Computed values

| Crystal | Symmetry | System | Theory | Result |
|---|---|---|---|---|
| tetragonal Cu₂MoNi₅ | I4/mmm | spin-orbit: if heavy | r²SCAN with the coupling to phonons | Sommerfeld coefficient γ (r2SCAN, SOC-corrected where applicable) 25.13 mJ/(mol K²) |
| tetragonal CaCu₂Mg₄ | P4₂/mnm | - | r²SCAN with the coupling to phonons | Sommerfeld coefficient γ (r2SCAN, SOC-corrected where applicable) 7.52 mJ/(mol K²) |
| tetragonal Ba₂Nb₄O₉Ta | P4/mmm | - | Eliashberg theory (on r²SCAN's linear response, with PBEsol's spin-orbit correction) | Sommerfeld coefficient γ (r2SCAN, SOC-corrected where applicable) 6.25 mJ/(mol K²); anisotropic Eliashberg Tc (r2SCAN, with any spin-orbit correction) 1.8 K; electron-phonon coupling constant λ 0.22; isotropic Eliashberg Tc (r2SCAN, SOC-corrected where applicable) 0.0 K; product λ⟨ω²⟩ of EPC constant and mean square phonon frequency in r2SCAN, with any SOC correction 373 meV²; Allen-Dynes logarithmic average frequency ωln (r2SCAN, any SOC correction included) 32.5 meV |
| monoclinic OTi₅ | C2/c | - | r²SCAN with the coupling to phonons | Sommerfeld coefficient γ (r2SCAN, SOC-corrected where applicable) 13.06 mJ/(mol K²) |
| HfTa2N | P4/nmm | - | Eliashberg theory (on r²SCAN's linear response, with PBEsol's spin-orbit correction) | Sommerfeld coefficient γ (r2SCAN, SOC-corrected where applicable) 8.58 mJ/(mol K²); anisotropic Eliashberg Tc (r2SCAN, with any spin-orbit correction) 2.7 K; electron-phonon coupling constant λ 0.60; isotropic Migdal–Eliashberg critical temperature 2.3 K; relative spread of the superconducting gap over the Fermi surface (r2SCAN, with any SOC correction) 63 %; clean-limit λL (r2SCAN, SOC-corrected where applicable) 56 nm |
| Sr2Ta5O9 | P4/mmm | - | Eliashberg theory (on r²SCAN's linear response, with PBEsol's spin-orbit correction) | Sommerfeld coefficient γ (r2SCAN, SOC-corrected where applicable) 6.16 mJ/(mol K²); anisotropic Eliashberg Tc (r2SCAN, with any spin-orbit correction) 1.2 K; electron-phonon coupling constant λ 0.23; isotropic Migdal–Eliashberg critical temperature 0.0 K; product λ⟨ω²⟩ of EPC constant and mean square phonon frequency in r2SCAN, with any SOC correction 387 meV²; Allen-Dynes logarithmic average frequency ωln (r2SCAN, any SOC correction included) 29.3 meV |
| hexagonal CHf₂Sb | P6₃/mmc | - | Eliashberg theory (on r²SCAN's linear response, with PBEsol's spin-orbit correction) | Sommerfeld coefficient γ (r2SCAN, SOC-corrected where applicable) 6.32 mJ/(mol K²); anisotropic Eliashberg Tc (r2SCAN, with any spin-orbit correction) 1.5 K; electron-phonon coupling constant λ 0.54; isotropic Eliashberg Tc (r2SCAN, SOC-corrected where applicable) 1.5 K; clean-limit λL (r2SCAN, SOC-corrected where applicable) 49 nm; clean-limit coherence length (r2SCAN, with any SOC correction) 366 nm |
| orthorhombic BaIn₃Pd₂ | Cmcm | - | r²SCAN with the coupling to phonons | Sommerfeld coefficient γ (r2SCAN, SOC-corrected where applicable) 11.54 mJ/(mol K²) |
| Ti3NbC4 | Cmmm | - | r²SCAN with the coupling to phonons | Sommerfeld coefficient γ (r2SCAN, SOC-corrected where applicable) 6.13 mJ/(mol K²) |
| monoclinic Ga₂Mg₇Pd₂ | C2/m | - | r²SCAN with the coupling to phonons | Sommerfeld coefficient γ (r2SCAN, SOC-corrected where applicable) 9.31 mJ/(mol K²) |
| cubic C₄InZr₃ | Pm-3m | - | r²SCAN with the coupling to phonons | Sommerfeld coefficient γ (r2SCAN, SOC-corrected where applicable) 5.50 mJ/(mol K²) |
| MgAg2In3 | P-4m2 | spin-orbit: if heavy | r²SCAN with the coupling to phonons | Sommerfeld coefficient γ (r2SCAN, SOC-corrected where applicable) 7.60 mJ/(mol K²) |